At the HSE06 level, substitutional Co on the Ti site in anatase TiO2 (charge -1, spin 2, about Cs symmetry, nucleus: Ti with 6 O at 1.92 to 1.99 Å, 3.7 Å from the atom with the most spin) (remark: not checked against measurements) shows a quadrupole coupling eQVzz/h of ⁴⁷Ti of -3.22 MHz and a field-gradient asymmetry η of 0.82.

According to HSE06, an O–Ti defect pair (O_i–Ti_Hf) in HfO2 (Pca2_1) (charge +1, spin 1/2, about C1 symmetry, nucleus: Ti with 8 O at 1.91 to 2.70 Å, part of the defect, 2.16 Å from the atom with the most spin) (remark: not checked against measurements; this charge is never the stable one; the electron may be partly the host's own; the sign means little, as η is near 1) has a quadrupole coupling eQVzz/h of ⁴⁷Ti of -35.1 MHz and a field-gradient asymmetry η of 0.93.

At the PBEsol on HSE06 geometries level, a H–Ti defect pair (H_i–Ti_Hf) in HfZrO4 (Pc) (polar orthorhombic phase, Hf and Zr in alternate (001) planes, charge -2, spin 1/2, about C1 symmetry, nucleus: Ti with 7 O at 2.05 to 2.51 Å, part of the defect and with the most spin) (remark: not checked against measurements) shows a quadrupole coupling eQVzz/h of ⁴⁷Ti of 41.3 MHz.